Calculated properties

Crystal	Symmetry	Case	Method	Work function [eV]
Cu3Ti2	#139	(101) surface plane, Ti-terminated, with Ti beneath	DFT (r2SCAN)	3.69